DFT results

MgCp2 adsorbed on bare monoclinic ZrO2(-111), coverage 0.75 per nm², intact by rev-vdW-DF2//r2SCAN+rVV10 (remark: not checked against measurements; partly dissociated, with a bond stretched by over 18%) -> adsorbate binding energy Eb (more negative = stronger binding) -2.13 eV
SiH3N(CH3)2 adsorbed on F-precovered (16.3 nm⁻²) Si-terminated NbSi2(10-12), 1.53 nm² cell by rev-vdW-DF2 (remark: this method missed its lab check on clean surfaces; the surface itself rearranges; it may split as it lands; the layer has a lower arrangement that the search missed; may include a further rebuilding of the surface) -> adsorption energy ΔE_ads (exothermic negative) -0.53 eV
SiH2Cl2 coadsorbed with a pre-existing CH3 adlayer (10.3 per nm²) on Si-terminated C54-TiSi2(111), 1.36 nm² cell by RPBE//rev-vdW-DF2 (remark: the same calculation in rev-vdW-DF2 missed its lab check on clean surfaces; the surface itself rearranges; the layer rearranges into a lower form than its reference; an adsorbed state may be short-lived; the layer has a lower arrangement that the search missed; may include a further rebuilding of the surface) -> adsorption energy ΔE_ads (exothermic negative) 0.16 eV
Ru(EtCp)2 adsorbed on Ru(10-15) precovered with 1.2 (EtCp) per nm², 1.69 nm² cell by r2SCAN+rVV10//rev-vdW-DF2 (remark: the same calculation in rev-vdW-DF2 missed its lab check on clean surfaces; an adsorbate's ring lies on the surface, and has nearly left its metal; an adsorbed state may be short-lived) -> adsorption energy ΔE_ads (exothermic negative) -2.98 eV, change in adsorption energy relative to the clean surface (positive = weaker binding) 0.66 eV
ZrCl4 on 1 ML H-capped Ge(111) (one H atop each top Ge), coverage 0.80 per nm², intact by RPBE-D3//r2SCAN+rVV10 (remark: not checked against measurements) -> adsorbate binding energy Eb (more negative = stronger binding) -0.45 eV
SiH3CH3 adsorbed on Ni/Si-terminated NiSi(111) precovered with 1.9 Me-amd per nm², 1.54 nm² cell, Me-amd: N,N'-dimethylacetamidinate by r2SCAN+rVV10//rev-vdW-DF2 (remark: the same calculation in rev-vdW-DF2 missed its lab check on clean surfaces) -> adsorption energy ΔE_ads (exothermic negative) -0.38 eV
F-precovered Ir(111) (11.6 F per nm²) with adsorbed CH3CH2I, 1.03 nm² cell by RPBE//rev-vdW-DF2 (remark: the same calculation in rev-vdW-DF2 missed its lab check on clean surfaces) -> adsorption energy ΔE_ads (exothermic negative) -1.13 eV, change in adsorption energy relative to the clean surface (positive = weaker binding) -0.98 eV
RuCp2 adsorbed on fluorinated α-Al2O3(0001), with 5.1 terminal F and 5.1 bridging F per nm², coverage 0.73 per nm², intact by HSE06-D3//r2SCAN+rVV10 (remark: not checked against measurements; a bond of the surface opens) -> adsorbate binding energy Eb (more negative = stronger binding) -1.14 eV
atomic Cl adsorbed on Al-terminated Al3Ta(110) precovered with 9.3 C per nm², 1.4 nm² cell by r2SCAN+rVV10//rev-vdW-DF2 (remark: the same calculation in rev-vdW-DF2 missed its lab check on clean surfaces; the surface itself rearranges; the layer rearranges into a lower form than its reference; the layer has a lower arrangement that the search missed; the search may have missed a lower arrangement of the layer; may include a further rebuilding of the surface) -> adsorption energy ΔE_ads (exothermic negative) -4.86 eV
Al-precovered Mo(110) (14.3 Al per nm²) with adsorbed MoOCl4, 1.12 nm² cell by RPBE//rev-vdW-DF2 (remark: the same calculation in rev-vdW-DF2 missed its lab check on clean surfaces; it may split as it lands) -> adsorption energy ΔE_ads (exothermic negative) -2.54 eV
RuCl2(CO)3* on Al-terminated RuAl(100) precovered by CH3* at 5.6 nm⁻², 1.07 nm² cell by r2SCAN+rVV10//rev-vdW-DF2 (remark: the same calculation in rev-vdW-DF2 missed its lab check on clean surfaces; the layer rearranges into a higher form than its reference, and a lower one may exist) -> adsorption energy ΔE_ads (exothermic negative) -2.97 eV
Rh(acac)3 adsorbed on Rh(211) precovered with 4.5 Si per nm², 1.78 nm² cell, acac: acetylacetonate by optB88-vdW//rev-vdW-DF2 (remark: the same calculation in rev-vdW-DF2 missed its lab check on clean surfaces) -> adsorption energy ΔE_ads (exothermic negative) -2.85 eV, change in adsorption energy relative to the clean surface (positive = weaker binding) 0.13 eV
Sc(Me-amd)3 adsorbed on Al/Sc-terminated Al3Sc(111) precovered with 6.9 H per nm², 2.03 nm² cell, Me-amd: N,N'-dimethylacetamidinate by RPBE//rev-vdW-DF2 (remark: the same calculation in rev-vdW-DF2 missed its lab check on clean surfaces; the search may have missed a lower arrangement of the layer) -> adsorption energy ΔE_ads (exothermic negative) 1.09 eV
Co(Me-amd)2 adsorbed on Co/Si-terminated CoSi(100) precovered with 6.4 Cl per nm², 1.56 nm² cell, Me-amd: N,N'-dimethylacetamidinate by rev-vdW-DF2 (remark: this method missed its lab check on clean surfaces) -> adsorption energy ΔE_ads (exothermic negative) -2.84 eV, change in adsorption energy relative to the clean surface (positive = weaker binding) 2.02 eV
SiH3(NiPr2)/Al(111), clean surface, coverage 0.91 per nm², intact by vdW-DF2 (remark: the same calculation in r2SCAN+rVV10 missed its lab check) -> adsorbate binding energy Eb (more negative = stronger binding) -0.44 eV
octafluorocyclobutane adsorbed on hydroxylated wurtzite ZnO(0001), with 5.6 bridging OH per nm², coverage 0.92 per nm², intact by HSE06-D3//r2SCAN+rVV10 (remark: not checked against measurements; the slab has an unscreened polarization field) -> adsorbate binding energy Eb (more negative = stronger binding) -0.37 eV